Computed values

With SCAN, we obtain for ScMo2Al4 (space group I4/mmm) (remark: doubtful: it includes the strain energy of another functional's geometry) a formation energy of -0.41 eV/atom. With PBEsol, we obtain for Ir₆NiGa₅ (space group Immm) a formation energy of -0.33 eV/atom. With r2SCAN+D3(BJ), we obtain for Zr₂TiS₃Se₃ (space group R3) a formation energy of -1.61 eV/atom. With HSE06, we obtain for Co₄Pt₅Zn (space group P4/mmm) (remark: doubtful: the cell isn't fully relaxed) a formation energy of -0.49 eV/atom. Calculations on IrTe₅ (space group C2/m) with LDA (remark: doubtful: it includes the strain energy of another functional's geometry) yield a formation energy of -0.04 eV/atom. Calculations on BaAlAs₂O₈ (space group P-3m1) with HSE06 yield a formation energy of -1.84 eV/atom. Calculations on Ba₄Mg₃ (space group I4/mmm) with LDA (remark: doubtful: it includes the strain energy of another functional's geometry) yield a formation energy of 0.01 eV/atom. With PET-OMat-S+D3(BJ) (machine-learned potential), we obtain for a free-standing 2D crystal of In₄Ga₂Te₃Se₃ (space group Cm) (1 ML) a formation energy of -0.30 eV/atom. With PET-MAD-S 1.6+D3(BJ) (machine-learned potential), we obtain for SrCa₄S₅ (space group C2/m) a formation energy of -2.57 eV/atom. Calculations on Cd2ZnS3 (space group Pmn21) with PET-OMat-S (machine-learned potential) yield a formation energy of -0.69 eV/atom. With r2SCAN, we obtain for Ag₃BiTe₄ (space group Pmn2₁) a formation energy of -0.04 eV/atom. With HSE06, we obtain for Ta₂RuNiSn₂ (space group I-42d) a formation energy of -0.36 eV/atom. With AM05, we obtain for Mn₃Ni₂ (space group P4/mmm) (remark: doubtful: it includes the strain energy of another functional's geometry) a formation energy of 0.24 eV/atom. With BEEF-vdW, we obtain for Ti₂MoGa₂ (space group P4/mbm) (remark: doubtful: it includes the strain energy of another functional's geometry) a formation energy of -0.32 eV/atom. Calculations on Ba₂CaCu₂ZnO₆ (space group P4/mmm) with PBEsol yield a formation energy of -1.84 eV/atom. Calculations on Sr2Pd3Au3Ga2 (space group C2/m) with HSE06 (remark: doubtful: it includes the strain energy of another functional's geometry) yield a formation energy of -0.66 eV/atom. With r2SCAN+D3(BJ), we obtain for Sb₃AsAg₄Se₈ (space group R-3m) a formation energy of -0.18 eV/atom. With PET-OMAD-S (machine-learned potential), we obtain for Sc₂HfZn₆ (space group P6/mmm) a formation energy of -0.34 eV/atom. Calculations on Ti₆CuSe₂ (space group P-62m) with r2SCAN+SOC yield a formation energy of -0.64 eV/atom. With rVV10, we obtain for Hf₃ZrCl₈ (space group Cm) a formation energy of -1.73 eV/atom. Calculations on Cd4MgS3Se2 (space group Cm) with HSE06 yield a formation energy of -0.89 eV/atom. With optB88-vdW, we obtain for V₅Pd₇ (space group C2/m) (remark: doubtful: it includes the strain energy of another functional's geometry) a formation energy of -0.22 eV/atom. Calculations on Fe5CoAl6 (space group Cmmm) with PET-OMat-S (machine-learned potential) yield a formation energy of -0.38 eV/atom. Calculations on Ba₃Ta₂TiO₉ (space group P-3m1) with r2SCAN yield a formation energy of -3.31 eV/atom. With HSE06, we obtain for Ta2Ti3NbW8Cr2 (space group Pm) (remark: doubtful: it includes the strain energy of another functional's geometry) a formation energy of 0.19 eV/atom. With HSE06, we obtain for ScCoFeGe2 (space group I-4m2) (remark: doubtful: it includes the strain energy of another functional's geometry) a formation energy of -0.13 eV/atom. With PET-MAD-S 1.6+D3(BJ) (machine-learned potential), we obtain for AlInGa4SeS5 (space group Cm) a formation energy of -0.82 eV/atom. With r2SCAN, we obtain for KAg₂PSe₄ (space group I-42m) a formation energy of -0.48 eV/atom. With SOGGA, we obtain for PtAg₄ (space group I4/m) (remark: doubtful: it includes the strain energy of another functional's geometry) a formation energy of 0.03 eV/atom. With r2SCAN, we obtain for MnFe (space group P-6m2) a formation energy of 0.54 eV/atom. Calculations on Ga₆AsP₅ (space group R3) with r2SCAN yield a formation energy of -0.50 eV/atom. With PET-MAD-S 1.6 (machine-learned potential), we obtain for La₂Pd₂Sn (space group P4/mbm) a formation energy of -0.96 eV/atom.